| Formula | Case | Theory | Remark | Result |
|---|---|---|---|---|
| unsupported (110) nanosheet comprising 8 cationic layers of orthorhombic Pca21-HfO2 | polarization axis c, -1.5% applied biaxial strain, adsorbate-free | one-shot HSE06 on r2SCAN+rVV10 orbitals and geometries | this method missed its lab check; the k-mesh can miss a band edge | IP (bulk VBM, average of both sides) 7.01 eV |
| unsupported (001) nanosheet comprising 3 cationic layers of orthorhombic Pca21-ZrO2 | P_s along c, 1×2 surface mesh, O²⁻ added to and removed from the positive and negative faces respectively, 1 each per 53 Å² cell | HSE06 on r2SCAN+rVV10 geometries | this method missed its lab check; it may have no barrier to the lower form; only metastable; the k-mesh can miss a band edge | ionisation energy I from bulk E_v at the surface with positive bound charge 9.14 eV; ionisation energy I from bulk E_v at the surface with negative bound charge 8.38 eV |
| a free-standing (011) film of 8 cation layers cut from polar orthorhombic (Pca21) Hf0.5Zr0.5O2 | polar axis c, Hf and Zr in alternate planes, at +1.5% biaxial strain, with 1 × (OH⁻ added on the positive face and H⁺ added on the negative face) per 39 Å² cell | one-shot HSE06 on r2SCAN+rVV10 orbitals and geometries | this method missed its lab check; sensitive to the arrangement of H; the k-mesh can miss a band edge | ionisation energy I from bulk E_v at the surface with positive bound charge 8.13 eV; ionisation energy I from bulk E_v at the surface with negative bound charge 6.68 eV |
| a free-standing (101) film of 6 cation layers cut from tetragonal (P42/nmc) ZrO2 | indexed on a 3.6 × 3.6 × 5.2 Å cell, bare, doped with 2 Al for Zr and 1 O vacancy per 45 Å² cell, dopants in the outermost cation layer | one-shot HSE06 on r2SCAN+rVV10 orbitals and geometries | not checked against measurements; the k-mesh can miss a band edge | dopant-side surface ionization potential 7.96 eV; ionisation energy of the far face 7.89 eV; electron affinity χ on the dopant side 2.47 eV; EA (far face) 2.39 eV; calculated VBM–CBM gap (counting any surface states) 5.49 eV |
| unsupported (100) nanosheet comprising 6 cationic layers of orthorhombic Pca21-HfO2 | polar axis c, 1×2 cell, bare, doped with 1 Al for Hf and 1 interstitial H per 51 Å² cell, dopants in the second cation layer | one-shot HSE06 on r2SCAN+rVV10 orbitals and geometries | not checked against measurements; includes a lasting rearrangement of the host; the k-mesh can miss a band edge | dopant-side surface ionization potential 8.69 eV; ionisation energy of the far face 8.45 eV; electron affinity χ on the dopant side 3.14 eV; EA (far face) 2.89 eV; calculated VBM–CBM gap (counting any surface states) 5.55 eV |
| self-supporting (101)-cut sheet of tetragonal anatase (I41/amd) TiO2 made up of 4 layers of cations | bare slab subjected to a biaxial strain of +2% | one-shot HSE06 on r2SCAN+rVV10 orbitals and geometries | this method missed its lab check; the k-mesh can miss a band edge | IP (bulk VBM, average of both sides) 8.52 eV |